DFT results

## Fe2AsCl (space group P4mm), 2D sheet, 2 monolayers
rev-vdW-DF2 results
magnetization M: 1.17 μ_B/atom